Y2Fe3Si(10-10) slab (#194), d_slab = 4.4 Å by DFT-r2SCAN => work function 2.90 eV
rock-salt NpTe(110) slab, d_slab = 8.6 Å by HSE12s (remark: doubtful: this k-mesh is coarse for a metal) => work function 3.20 eV